- beta-Si3N4 [P63/m], pair made of a carbon substitutional on nitrogen and a carbon substitutional on nitrogen, charge -1, spin 1/2, on the N site with 3 Si at a mean 1.73 Å and the N site with 3 Si at a mean 1.73 Å, about C3h symmetry, nucleus: N with 3 Si at 1.70 to 1.74 Å, 2.89 Å from the atom with the most spin, mean of 3 alike: HSE06 (remark: this charge is never the stable one) ¹⁴N isotropic hyperfine coupling constant -2.41 MHz, axial part b of the ¹⁴N hyperfine interaction (A∥ = a_iso + 2b) 0.35 MHz, quadrupolar coupling constant C_Q for nitrogen-14 -2.19 MHz, asymmetry of the EFG tensor 0.14, local spin population from Voronoi analysis 0.002 electrons, integrated s spin density inside the atomic PAW sphere -0.001 electrons
- GaN, magnesium substitutional on gallium, charge 0, spin 1/2, about C1 symmetry, nucleus: N with 3 Ga at 1.90 to 1.91 Å and 1 Mg at 2.05 Å, with the most spin, mean of 2 alike: r²SCAN on HSE06 geometries (remark: may not be the lowest state of this charge; the cell is far too small for this state; in a test radical the isotropic part was over 25% off the all-electron value) ¹⁴N isotropic hyperfine coupling constant 2.22 MHz, axial part b of the ¹⁴N hyperfine interaction (A∥ = a_iso + 2b) 2.13 MHz